According to DFT (r2SCAN), CeHf3N4 [R-3m] has a colour CIELAB (L*) of 86, a colour CIELAB (a*) of -2, a colour CIELAB (b*) of 13 and a colour CIELAB (C*) of 13.